We ran optB88-vdW//rev-vdW-DF2 on NH2* on NbSi2(10-12) (Si-terminated) with 5.9 N per nm² pre-adsorbed (1.53 nm² cell) (remark: the same calculation in rev-vdW-DF2 missed its lab check on clean surfaces; the surface itself rearranges; the layer has a lower arrangement that the search missed) and found that its formation energy referenced to gas-phase NH3 and H2 is -1.24 eV and its E_ads − E_ads(clean surface), positive if weaker is 0.05 eV. We ran rev-vdW-DF2 on the Ir(cyclo[CCHCHCHCH])(CO)2 surface species on (100)-oriented iridium (remark: this method missed its lab check; an adsorbate's ring lies on the surface, and has nearly left its metal) and found that its ΔEf [Ir(s), CH4(g), H2O(g), H2(g) reference] is 5.69 eV. We ran optB88-vdW//rev-vdW-DF2 on Ti(N(CH3)2)Cl2 adsorbed on a (0001)-oriented Ti5Si3 substrate with a mixed Si/Ti terminating layer (remark: the same calculation in rev-vdW-DF2 missed its lab check; the program warned about an electronic state) and found that its energy of formation from Ti(s), CH4(g), NH3(g), HCl(g) and H2(g) is -4.74 eV. When AlI2 adsorbate on Al/Cu-terminated θ-phase CuAl2(101) is calculated with RPBE//rev-vdW-DF2 (remark: the same calculation in rev-vdW-DF2 missed its lab check), the reaction energy of formation from solid aluminum, gaseous HI and gaseous H2 is -2.39 eV. When H adatom on Si-precovered (7.6 per nm²), Si-terminated IrSi(011) (axes b < a < c) (1.57 nm² cell) is calculated with optB88-vdW//rev-vdW-DF2 (remark: the same calculation in rev-vdW-DF2 missed its lab check on clean surfaces), the ΔEf (vs. H2(g)) is -0.53 eV and the E_ads − E_ads(clean surface), positive if weaker is -0.25 eV. When the CH3C(CH3)CH3 adsorbate on a tetragonal WSi2(112) slab with Si termination and a pre-existing N adlayer of 7.2 atoms nm⁻² (1.24 nm² cell) is calculated with optB88-vdW//rev-vdW-DF2 (remark: the same calculation in rev-vdW-DF2 missed its lab check on clean surfaces; the surface itself rearranges), the formation energy referenced to gas-phase CH4 and H2 is 1.10 eV and the E_ads − E_ads(clean surface), positive if weaker is -0.05 eV. When interstitial Ga near the interface of amorphous SiO2 on amorphous InGaZnO4 (model 2) (0.9 Å into the amorphous InGaZnO4 from interface 2, bonded to 5 O at charge +3, bonded to 3 O + 1 Si at charge +1, Fermi level at the VBM of amorphous InGaZnO4, against α-Ga) is calculated with HSE06 (remark: one site in one model; not converged with the cell's size; an unsure charge correction; a hybrid's energy for a metal is a doubtful reference; not checked against measurements), the formation energy of the +3 charge state is -7.90 eV. When OOH on (CH3)3CN-precovered Mo(110) (2.9 (CH3)3CN/nm²) (1.75 nm² cell) is calculated with optB88-vdW//rev-vdW-DF2 (remark: the same calculation in rev-vdW-DF2 missed its lab check on clean surfaces; an adsorbed state may be short-lived; only a state on top of the layer, and a chemisorbed one may have been missed), the formation energy referenced to gas-phase H2O and H2 is 4.41 eV. When interstitial oxygen in amorphous indium gallium zinc oxide (In:Ga:Zn = 3:2:1) (at a site where it rests at charge 0 as a peroxide ion, with O bonded to Ga at 1.89 Å, Ga at 2.06 Å, and O bonded to Ga at 2.08 Å, In at 2.15 Å, In at 2.34 Å, Fermi level at the conduction band minimum, against ½O2) is calculated with HSE06 (relaxed in HSE06) (remark: a learned potential made the glass; not checked against measurements, and a related check on crystals missed; one site in one model), the energy required to form the defect in charge state -1 is 0.39 eV and the energy required to form the defect in charge state -2 is -0.95 eV. We ran r2SCAN+rVV10//rev-vdW-DF2 on adsorbed cyclo-CCCH2CHCHCHCHCH on the (100) surface of rhodium (remark: the same calculation in rev-vdW-DF2 missed its lab check) and found that its formation energy referenced to gas-phase CH4 and H2 is 7.63 eV. When CH3CCH2 on the Hf/N-terminated (100) surface of HfN is calculated with rev-vdW-DF2 (remark: this method missed its lab check), the formation energy referenced to gas-phase CH4 and H2 is 2.44 eV. When B on C's site near the interface of SiO2 on the polar faces of 4H-SiC (1.3 Å into the 4H-SiC from interface 1, the Si face, (0001), of 4H-SiC against SiO2, at a site bonded to 4 Si, Fermi level at the VBM of 4H-SiC, against α-rhombohedral B and graphite) is calculated with r2SCAN (remark: one site in one model; not checked against measurements), the formation energy of the 0 charge state is 2.36 eV and the formation energy of the -1 charge state is 2.78 eV. We ran RPBE//rev-vdW-DF2 on adsorbed CH3C(CH2)CH2 on Al-terminated Ni2Al3(10-11) (remark: the same calculation in rev-vdW-DF2 missed its lab check) and found that its formation energy referenced to gas-phase CH4 and H2 is 3.34 eV. We ran HISS on an interstitial O2 molecule in amorphous In-Ga-Zn oxide (In:Ga:Zn = 5:1:3) (mean over sites beside voids, Fermi level at the conduction band minimum, against O2 gas) (remark: a learned potential made the glass; not checked against measurements, and a related check on crystals missed; without dispersion) and found that its energy required to form the defect in charge state 0 is 1.16 eV. When F interstitial close to the Si(001)/Si4O5N2 interface (0.6 Å into the amorphous Si4O5N2 from interface 2, bonded to 1 Si at charge +1, bonded to 1 Si at charge -1, Fermi level at the VBM of Si, against F2 molecules) is calculated with HSE06 (remark: one site in one model; includes a wider rearrangement of the stack; the defect moves or rebonds away from this site; not checked against measurements), the formation energy of the -1 charge state is -2.23 eV. When In on Al's site near the interface of amorphous Al2O3 on amorphous In3GaZn2O8 (1.0 Å into the amorphous Al2O3 from interface 2, at a site bonded to 5 O, Fermi level at the VBM of amorphous In3GaZn2O8, against tetragonal In and fcc Al) is calculated with HISS (remark: one site in one model; a hybrid's energy for a metal is a doubtful reference; not checked against measurements), the formation energy of the 0 charge state is 3.31 eV. We ran r2SCAN on Hf on Si's site near the interface of monoclinic HfO2(001) on amorphous SiO2 (1.6 Å into the amorphous SiO2 from interface 2, at a site bonded to 4 O, Fermi level at the VBM of monoclinic HfO2, against hcp Hf and Si) (remark: one site in one model; includes a wider rearrangement of the stack; not converged with the cell's size; not checked against measurements) and found that its formation energy of the -2 charge state is 9.53 eV. When a near-interface carbon interstitial in Al2O3/4H-SiC(0001) (3.1 Å into the amorphous Al2O3 from interface 1, the Si face, (0001), of 4H-SiC against Al2O3, bonded to 1 Al + 2 O at charge +2, bonded to 4 Al at charge -4, Fermi level at the VBM of 4H-SiC, against graphite) is calculated with HSE06 (remark: one site in one model; not checked against measurements), the formation energy of the 0 charge state is 4.01 eV and the formation energy of the -1 charge state is 5.86 eV. When TiCp2 adsorbed on Si-terminated TiSi(210) (axes b < c < a) is calculated with RPBE//rev-vdW-DF2 (remark: the same calculation in rev-vdW-DF2 missed its lab check; the surface itself rearranges), the reaction energy of formation from solid titanium, gaseous CH4 and gaseous H2 is 12.09 eV. When missing O atom near the interface of a HfO2 film on Ge(001) (0.2 Å into the amorphous HfO2 from interface 2, the lower (001) face of Ge against HfO2, at a site bonded to 2 Ge + 1 Hf, Fermi level at the VBM of Ge, against O2 molecules) is calculated with r2SCAN (remark: one site in one model; not checked against measurements), the formation energy of the -1 charge state is 4.03 eV and the formation energy of the -2 charge state is 4.66 eV. When a Ga vacancy near the interface between HfO2 and GaN(0001) (6.1 Å into the GaN from interface 1, the Ga face, (0001), of GaN against HfO2, at a site bonded to 4 N, Fermi level at the VBM of GaN, against α-Ga) is calculated with HSE06 (remark: one site in one model; a broken-symmetry spin state; a hybrid's energy for a metal is a doubtful reference; not checked against measurements), the formation energy of the +1 charge state is 7.13 eV. When SiH2Cl* on TaSi2(10-12) (Si-terminated) with 7.9 Br per nm² pre-adsorbed (1.53 nm² cell) is calculated with RPBE//rev-vdW-DF2 (remark: the same calculation in rev-vdW-DF2 missed its lab check on clean surfaces; the surface itself rearranges; the layer rearranges into a higher form than its reference, and a lower one may exist; an adsorbed state may be short-lived; the layer has a lower arrangement that the search missed; may include a further rebuilding of the surface), the formation energy referenced to gas-phase SiH4, HCl and H2 is 0.45 eV and the E_ads − E_ads(clean surface), positive if weaker is 1.44 eV. We ran HSE06 on a Si vacancy near the interface of Si2N2O on Si(001) (0.9 Å into the Si from interface 1, at a site bonded to 2 N + 2 Si, Fermi level at the VBM of Si, against Si) (remark: one site in one model; a nearby site is lower; a lower state of another sort isn't counted; includes a wider rearrangement of the stack; the carrier is trapped on other atoms nearby; its rebonding leaves an atom further out short of a bond; not checked against measurements) and found that its formation energy of the +1 charge state is 3.87 eV, its formation energy of the 0 charge state is 4.29 eV and its formation energy of the -1 charge state is 5.25 eV. When interstitial F in non-crystalline In2O3 (at a site where it rests at charge -1 as a fluoride ion, with F bonded to In at 2.21 Å, In at 2.22 Å, In at 2.44 Å, Fermi level at the conduction band minimum, against ½F2) is calculated with DD-PBE0 (remark: a learned potential made the glass; not checked against measurements; one site in one model), the energy required to form the defect in charge state -1 is -3.15 eV.